CaCeBi2O6 (P-1, no. 2), element: O, temperature: 1200, vacancies: 2 / PET-OMat corrected by r2SCAN, by classical dynamics (remark: the mean slope of a curved Arrhenius plot) / activation energy for O diffusion with 2% O vacancies from MD with a DFT-corrected potential: 1.48 eV
Ra3Ac4O9 (R3, no. 146), element: O, temperature: 1200, vacancies: 2 / PET-MAD corrected by r2SCAN, by classical dynamics / activation energy for O diffusion with 2% O vacancies from MD with a DFT-corrected potential: 1.09 eV